Simulation summary

| Formula | Space group | Case | Theory | Remark | Result |
|---|---|---|---|---|---|
| delafossite CuInO2 | R-3m | - | DFT-PBEsol | doubtful | harmonic mean of the directional hole effective masses 3.083 mₑ |
| Mg2ZnO3 | P-3m1, no. 164 | -0.8% uniaxial strain along [1-100] | DFT-PBE | - | harmonic mean of the directional hole effective masses 1.140 mₑ; E_strain 0.545 meV/atom; uniaxial stress σ (positive in tension) -2.023 GPa |
| ordered In0.5GaAl0.5O3 | R3, no. 146 | - | DFT (LDA) | doubtful | harmonic mean of the directional hole effective masses 1.473 mₑ |
| HfSn3O8 | C2/m, no. 12 | on the lattice of HfTi3O8 | DFT-PBE | - | harmonic mean of the directional hole effective masses 2.123 mₑ |
| cubic SrTiO3 | Pm-3m | -1% biaxial strain in the (001) plane | DFT-PBE | doubtful | harmonic mean of the directional hole effective masses 1.188 mₑ |
| Hg2SO4 | P2/c, no. 13 | -1% biaxial strain in the (001) plane | r2SCAN+D3(BJ) | - | harmonic mean of the directional hole effective masses 0.513 mₑ; E_strain 0.792 meV/atom; mean in-plane stress σ∥ (positive = tensile) -0.599 GPa |
| anti-Ruddlesden–Popper Ca4As2O | I4/mmm, no. 139 | +2% uniaxial strain along [001], other dimensions held | DFT-PBE | - | harmonic mean of the directional hole effective masses 0.316 mₑ |
| CdSSe4 | Pmn2_1, no. 31 | - | MS2 | - | harmonic mean of the directional hole effective masses 0.711 mₑ |
| ordered Hf0.5Zr0.5SiO4 | Pmm2, no. 25 | - | PBE+D3(BJ) | - | harmonic mean of the directional hole effective masses 2.843 mₑ |
| Ga3AlAs4 | Pm | - | SCAN | - | harmonic mean of the directional hole effective masses 0.122 mₑ |
| KAl4O6I | P6/mmm, no. 191 | - | DFT-PBEsol | doubtful | harmonic mean of the directional hole effective masses 6.959 mₑ |
| BaSr2Ti3O9 | P-3m1, no. 164 | +1% biaxial strain in the (0001) plane, other dimensions held | DFT-PBEsol | - | harmonic mean of the directional hole effective masses 1.156 mₑ; E_strain 2.932 meV/atom; mean in-plane stress σ∥ (positive = tensile) 4.231 GPa |
| Li2CaZrO4 | P-3m1, no. 164 | - | PBE+D3(BJ) | - | harmonic mean of the directional hole effective masses 1.484 mₑ |
| Si3GeN4SeO | P1 | -1.5% biaxial strain in the (100) plane | revTPSS | doubtful | harmonic mean of the directional hole effective masses 1.484 mₑ |
| ordered WS0.5Se1.5 | P3m1, no. 156 | - | PBE+D3(BJ) | - | harmonic mean of the directional hole effective masses 0.783 mₑ |
| alpha-SnCN2H5I3 | Amm2, no. 38 | +3% uniaxial strain along [010], other dimensions held | DFT (LDA) | - | harmonic mean of the directional hole effective masses 0.065 mₑ; E_strain 1.262 meV/atom; uniaxial stress σ (positive in tension) 0.793 GPa |
| ordered Mg2Cd0.5Zn0.5As2 | Pm, no. 6 | - | vdW-DF-cx | - | harmonic mean of the directional hole effective masses 0.305 mₑ |
| ordered HfSn0.5Si0.5O4 | Cmm2, no. 35 | -1.5% biaxial strain in the (010) plane | mBJ | - | harmonic mean of the directional hole effective masses 2.463 mₑ |
| cubic PbTiO3 | - | - | DFT-PBE | - | harmonic mean of the directional hole effective masses 0.447 mₑ |
| Ge4SnSiN8 | R3m | +0.5% biaxial strain in the (0001) plane | DFT (r2SCAN) | - | harmonic mean of the directional hole effective masses 0.742 mₑ; E_strain 0.952 meV/atom; mean in-plane stress σ∥ (positive = tensile) 2.972 GPa |
| Pb3GeSSe2Te | - | sheet, -0.75% uniaxial strain along a shortest lattice vector | GLLB-SC | doubtful | harmonic mean of the directional hole effective masses 0.338 mₑ |
| Sr2CaZr2O7 | I4mm | - | DFT-PBE | - | harmonic mean of the directional hole effective masses 1.407 mₑ |
| matlockite (PbFCl) | P4/nmm, no. 129 | at 6 GPa | DFT-PBE | - | harmonic mean of the directional hole effective masses 0.801 mₑ |
| SrPbHfTiO6 | I-4, no. 82 | +1% biaxial strain in the (100) plane | DFT-PBEsol | - | harmonic mean of the directional hole effective masses 1.095 mₑ; E_strain 2.233 meV/atom; mean in-plane stress σ∥ (positive = tensile) 2.842 GPa |